Computed values

ordered Ge0.5Sn0.5S1.5Se0.5 (P3m1, no. 156), -1.5% biaxial strain in the (0001) plane | PBE+D3(BJ) | energy relative to the unstrained cell 4.776 meV/atom | mean in-plane stress, positive in tension -2.365 GPa
ordered Al0.75Ga0.25Sb (P-43m, no. 215), +2% biaxial strain in the (001) plane, other dimensions held | GGA-PBE | energy relative to the unstrained cell 7.937 meV/atom | mean in-plane stress, positive in tension 1.996 GPa
InSbNi2O6 (R3, no. 146), -3% biaxial strain in the (0001) plane, other dimensions held | PET-OMat-S+D3(BJ) (machine-learned potential) | energy relative to the unstrained cell 28.57 meV/atom | mean in-plane stress, positive in tension -14.42 GPa
TiOCl (Pmmn, no. 59), -3% biaxial strain in the (001) plane | DFT-LDA (remark: doubtful) | energy relative to the unstrained cell 20.24 meV/atom